Simulation summary

formula & space group & theory & shear elastic modulus [GPa] & modulus of elasticity in tension [GPa] & Ranganathan–Ostoja-Starzewski anisotropy index \\
\hline
SrCuAuGe$_2$ & I-4m2, #119 & r²SCAN & 31.8 & 84.1 & 0.63 \\